Calculated properties

## ordered Ba$_{0.5}$Sr$_{0.5}$Te (R$\bar{3}$m), (10$\bar{1}$0) facet, t$_{film}$ = 8.3 Å
r2SCAN meta-GGA results
surface energy: 0.74 J/m2